{"formula": "Sr2LaTaO6", "sg": "R-3", "xc": "SevenNet-0 (machine-learned potential)", "ΔH_f [eV per atom]": -3.13}
{"formula": "TiMo3S4Se4", "sg": "P3m1", "xc": "MACE-MPA-0 (machine-learned potential)", "remark": "doubtful: it includes the strain energy of another functional's geometry", "ΔH_f [eV per atom]": -0.81}
{"formula": "Sn2CdO3", "sg": "P21/m", "xc": "vdW-DF-C09", "remark": "doubtful: it includes the strain energy of another functional's geometry", "ΔH_f [eV per atom]": -1.24}
{"formula": "CaSbO3", "sg": "R-3", "xc": "N12", "remark": "doubtful: it includes the strain energy of another functional's geometry", "ΔH_f [eV per atom]": -1.97}
{"formula": "Hf5Sb4", "sg": "P63/mcm", "xc": "DFT (LDA)", "remark": "doubtful: it includes the strain energy of another functional's geometry", "ΔH_f [eV per atom]": -0.53}
{"formula": "CrTi2NbN4", "sg": "C2/m", "xc": "BLYP", "remark": "doubtful: it includes the strain energy of another functional's geometry", "ΔH_f [eV per atom]": -1.32}
{"formula": "Nb3Mn5Co3Al", "sg": "P3m1", "xc": "DFT-PBEsol", "ΔH_f [eV per atom]": -0.26}
{"formula": "TiNbRu3Al3", "sg": "Pmm2", "xc": "BLYP", "remark": "doubtful: it includes the strain energy of another functional's geometry", "ΔH_f [eV per atom]": -0.38}
{"formula": "CrFCl2", "sg": "Immm", "xc": "DFT-HSE06", "remark": "doubtful: it includes the strain energy of another functional's geometry", "ΔH_f [eV per atom]": -1.92}
{"formula": "MoCr2Ge", "sg": "Ama2", "xc": "WC", "remark": "doubtful: it includes the strain energy of another functional's geometry", "ΔH_f [eV per atom]": -0.07}
{"formula": "CuFe5Se8", "sg": "F-43m", "xc": "DFT-PBEsol", "remark": "doubtful", "ΔH_f [eV per atom]": -0.26}
{"formula": "lead(IV) sulfide", "sg": "Fm-3m", "xc": "SCAN", "remark": "doubtful: it includes the strain energy of another functional's geometry", "ΔH_f [eV per atom]": 0.27}
{"formula": "RuZn4Cd2", "sg": "I4/mmm", "xc": "MACE-MPA-0 (machine-learned potential)", "ΔH_f [eV per atom]": 0.00}
{"formula": "YCuO3", "sg": "Pbcm", "xc": "DFT-PBEsol", "ΔH_f [eV per atom]": -2.16}
{"formula": "americium(II) iodide", "sg": "P21/c", "xc": "DFT-r2SCAN", "ΔH_f [eV per atom]": -1.81}
{"formula": "Cu2AlGaO4", "sg": "R-3m", "xc": "DFT-PBEsol", "ΔH_f [eV per atom]": -1.74}